monoclinic Ac1 Cs1 S4 Sn1 (P2₁/m, no. 11) by r2SCAN+rVV10 shifted to the HSE06 gap => refractive index at long wavelengths 2.15, electronic permittivity 4.60, refractive index at 589 nm 2.23, birefringence at long wavelengths 0.074, birefringence at 589 nm 0.091, Abbe number 18
La3Ir8Sn (R3m) by DFT (r2SCAN) => reflectance (450 nm) 55 %, reflectance (550 nm) 63 %, reflectance (633 nm) 67 %, reflectance (650 nm) 68 %
orthorhombic Ba1 K2 Mg1 Sb2 (Pmc2₁, no. 26) by r2SCAN+rVV10 => field gradient Vzz (Ba) 6.10 ×10²¹ V/m², field gradient's asymmetry (Ba) 0.16, quadrupole coupling size (Ba) 34.8 MHz, highest NQR line (Ba) 17.5 MHz, field gradient Vzz (Mg) -0.78 ×10²¹ V/m², field gradient's asymmetry (Mg) 0.42
monoclinic La2 Mg1 Mo1 O6 (P2₁/c, no. 14) by r2SCAN+U => field gradient Vzz (La) -11.1 ×10²¹ V/m², field gradient's asymmetry (La) 0.34, quadrupole coupling size (La) 55.4 MHz, highest NQR line (La) 11.7 MHz, field gradient Vzz (Mg) -0.69 ×10²¹ V/m², field gradient's asymmetry (Mg) 0.70
monoclinic Ga5 Ni2 Sc4 (P2/m, no. 10) by DFT (r2SCAN) => interband ε2 (0.5 eV) 97, interband ε2 (0.75 eV) 55, interband ε2 (1 eV) 39, interband ε2 (1.25 eV) 30, interband ε2 (1.5 eV) 22, interband ε2 (2 eV) 15
CsPd2Bi (Pmmn) by r2SCAN+rVV10 => electrons per atom (filled shells, Cs 5p) 6.0, band centre from the Fermi level (filled shells, Cs 5p) -9.58 eV, electrons per atom (filled shells, Pd 4d) 9.5, band centre from the Fermi level (filled shells, Pd 4d) -2.57 eV, electrons per atom (filled shells, Bi 6s) 1.7, band centre from the Fermi level (filled shells, Bi 6s) -11.37 eV
monoclinic O6 Pb2 Sb1 Yb1 (C2/m, no. 12) by DFT (r2SCAN) => field gradient Vzz (Pb) -5.23 ×10²¹ V/m², field gradient's asymmetry (Pb) 0.55, field gradient Vzz (Sb) -4.00 ×10²¹ V/m², field gradient's asymmetry (Sb) 0.22, quadrupole coupling size (Sb) 52.5 MHz, highest NQR line (Sb) 15.6 MHz
orthorhombic Mo5 Nb1 Ta6 (Cmmm, no. 65) by DFT (r2SCAN) => bulk modulus 228 GPa
hexagonal Ni1 Te2 Ti6 (P6̄2m, no. 189) by DFT (r2SCAN) => interband ε2 (3 eV) 19, interband ε2 (5 eV) 9.2
triclinic C₁₄H₁₅N₅O₄ (P1̄, no. 2) by r2SCAN+rVV10 => mean Bader charge (C) 0.41 e, mean Bader charge (H) 0.11 e, mean Bader charge (O) -0.86 e, mean Bader charge (N) -0.79 e
monoclinic O7 Pu2 Rb2 (P2₁/c, no. 14) by r2SCAN+U => net magnetic moment 0.00 μB per atom
rhombohedral Al7 Ca2 Cu2 Y1 (R3̄m, no. 166) by DFT (r2SCAN) => formation energy -0.41 eV per atom